K2LaN4Re (I-4, tetragonal) | PET-OMat-S (machine-learned potential) (remark: doubtful: it relaxed to a cell whose proportions differ from the given one's by over 8%) | lowest optical phonon at the zone centre (negative if imaginary) 64.69 cm⁻¹
BeCd2HgMg2S6 (Pm, monoclinic) | DFT (r2SCAN) | volume 22 Å³ per atom
Cu4ReSeTe3 (Cm, monoclinic), lattice fixed to that of Cu4MnTe3Se | DFT-PBEsol | mean distance to the nearest neighbour 2.445 Å | mean distance from the Re site to its 10 nearest neighbours 2.730 Å
La2PSbY (Pmc21, orthorhombic) | DFT-PBEsol | volume 27 Å³ per atom
MoSe6Te2W3 (Pmm2, orthorhombic), applied [010]–[001] shear of +6.75% | optB88-vdW | theoretical band gap 0.8 eV
In7GaAs5Sb3 (R3m) | DFT-PBEsol | volume 30 Å³ per atom
Al2Co8MoNb (P3m1, trigonal) | hybrid DFT (HSE06) | theoretical band gap 0.0 eV
C32H34N2O2Se2 (P-1) | rVV10 (remark: without LO-TO splitting) | highest zone-center phonon 3134 cm⁻¹
Pt2Pu (Fd-3m, cubic) | HISS | spin polarisation near the Fermi level 64.98 % | largest spin moment on one atom 5.024 μB
A15 V3Sn (Pm-3n), -1.5% biaxial strain in the (111) plane, other dimensions held | DFT-PBEsol | energy relative to the unstrained cell 7.646 meV/atom | mean in-plane stress, positive in tension -5.737 GPa
Hf2Zr2S7Se (P3m1), -1% uniaxial strain along [0001] | HSE06+D3 | lattice constant a 3.653 Å | lattice constant c 24.00 Å | density 5.046 g/cm³ | mean distance to the nearest neighbour 2.554 Å | shortest distance from Zr to its first shell of neighbours 2.540 Å | longest distance from Zr to its first shell of neighbours 2.671 Å
Li2TeBr6 (R-3) | rev-vdW-DF2 | volume 27 Å³ per atom
anti-CdI2-type Ti2O (P-3m1), -1% uniaxial strain along [1-100] | DFT (r2SCAN) | volume 12 Å³ per atom
C4Nb4Ti (I4/m, tetragonal), -1% [110] uniaxial strain | PET-MAD-S 1.6 (machine-learned potential) | volume 12 Å³ per atom
CaScSn6 (P4/mmm, tetragonal) | DFT (r2SCAN) | formation energy -0.3 eV per atom
CoCu2Se4Sn (I-42m, tetragonal) | DFT (r2SCAN) | formation energy -0.4 eV per atom
Co2Pt2Cu3 (C2/m), +1.5% biaxial strain in the (001) plane, other dimensions held | HSE03 | density of states within about 0.2 eV of the Fermi level 0.330 states/eV per atom | spin polarisation near the Fermi level -27.53 % | largest spin moment on one atom 2.356 μB
Ni2AuAgIn2 (Amm2) | hybrid DFT (HSE06) | density of states within about 0.2 eV of the Fermi level 0.317 states/eV per atom
K2Al2Se3S (Pm), on the lattice of Rb2Al2Se3S | TPSSh | theoretical band gap 3.7 eV
Cd2Se3TeZn2 (C2, monoclinic) | PET-MAD-S 1.6 (machine-learned potential) (remark: without LO-TO splitting) | highest zone-center phonon 208 cm⁻¹
Al3BN6Sc2 (R3, rhombohedral) | hybrid DFT (HSE06) | theoretical band gap 4.6 eV
Au5Cr (C2/m, monoclinic), +2% [001] uniaxial strain | BEEF-vdW | magnetic moment 0.0 μB per atom
Mn2S3Se3V2 (Pm, monoclinic), lattice fixed to that of Co2V2Se3S3 | DFT (r2SCAN) (remark: doubtful: the result may have an error that comes from the set-up or the analysis) | mean distance from the Mn site to its first shell of neighbours 2.475 Å
C14H8Fe2N6O4S4 (P-1, triclinic), pressurized to 6 GPa | HSE06+D3 | theoretical band gap 2.7 eV